Computed values

Crystal, Symmetry, Method, Remark, Result
PbF₄(001), I4/mmm, band alignment in G0W0 (on r2SCAN's bands), -, G0W0 ionization potential 12.69 eV; one-shot GW electron affinity at the most stable facet 7.92 eV
hole carrier in the corundum phase of Ga₂O₃ with applied lattice strains of +0.7% and 0%, -, HSE with exact exchange tuned to Koopmans' condition for each design, -, energy gain upon self-trapping 0.698 eV; activation energy for hopping 0.111 eV; photoionization energy of the trapped carrier 2.28 eV; residual energy E_res once the hole has left 0.000 eV
diamond (C) crystal grown at a temperature of 1700 °C with 10^19.3 beryllium atoms per cubic centimeter, -, our DFT code (r2SCAN), an upper limit, base-10 logarithm of the compensating charge per cubic centimeter 12
strained Si (ε = +0.4%) with Ga concentration 1×10¹⁵ cm⁻³, -, VASP (PBEsol), -, E_B 41.7 meV; rms radial extent 2.59 nm; temperature of free-carrier freeze-out 78.2 K
MgPd2Ga2Sn, R3m, r2SCAN, -, volume per atom 19.2 A^3/atom
MgAuSb(001), P4/nmm, r2SCAN+rVV10, -, vacuum work function 3.91 eV
NaCdPO4, Fdd2, r2SCAN+rVV10, -, E_f -1.91 eV/atom
claudetite II (As₂O₃), P2₁/c, r2SCAN, -, net spin moment 0.00 μB per atom